{"compound": "TiPN3", "space_group": "Amm2, no. 38", "method": "HSE06", "calculated widest gap near the Fermi level [eV]": 1.737, "calculated gap between filled and empty levels [eV]": 1.737}